1. Mg4Mn4Si3Ge [I4mm], +1.5% uniaxial strain parallel to [110]: r²SCAN (remark: not the ground state; doubtful: the cells may be in different spin or electronic states, so their differences needn't come from the stated change; without LO-TO splitting) maximum zone-center phonon frequency (no LO-TO splitting) 339 cm^-1
2. La2Rh3Ge [R-3m], (0001) plane strained biaxially by -3%: r²SCAN cell length a 5.557 Å, lattice parameter c 12.32 Å, ρ_calc 9.962 g/cm³, mean nearest-neighbor separation 2.736 Å, minimum first-shell coordination distance d_min of La 2.995 Å, distance from La to its farthest first-shell neighbor 3.346 Å
3. MgNbRh2 [P4/mmm]: PET-OMat-S (machine-learned potential) lowest zone-center optical phonon frequency (negative if imaginary) 107.9 cm^-1
4. Y4VP2Se [P2/m]: r²SCAN ⟨d_NN⟩ (V site, 6-fold coordination) 3.004 Å
5. Rb3Cr3SeS5 [Cm]: PBEsol+DMFT calculated E_gap 1.65 eV
6. RbAuICl [R3m]: GGA-PBEsol m_e* 0.60 mₑ
7. BaMg2As2 [I4/mmm]: sX-LDA calculated E_gap 0.84 eV
8. AlB2As3 [I-4m2]: r²SCAN cell length a 3.561 Å, lattice parameter c 15.66 Å, ρ_calc 4.571 g/cm³, mean nearest-neighbor separation 2.170 Å, minimum first-shell coordination distance d_min of Al 2.385 Å, distance from Al to its farthest first-shell neighbor 2.385 Å
9. CdHgS2 [P-4m2], 1/1 superlattice: PET-MAD-S 1.6 (machine-learned potential) κ_l,avg (300 K) 0.962 W/m-K, basal-plane (⊥ c) lattice thermal conductivity at room temperature 1.094 W/m-K, lattice thermal conductivity in the c direction at room temperature 0.697 W/m-K, κ_l,avg (300 K, no isotope scattering) 0.970 W/m-K
10. Cd2HgZnSe3S [Pmm2], +1.2% biaxial strain in the (001) plane: GGA-PBEsol (remark: without LO-TO splitting) maximum zone-center phonon frequency (no LO-TO splitting) 263 cm^-1
11. AlGe [Cm]: r²SCAN DOS near E_F (about ±0.2 eV) 0.193 states/eV per atom, mean Fermi speed 11.01 10⁵ m/s
12. ScCdGa [P-6m2]: LDA atomic volume 18.4 Å3/atom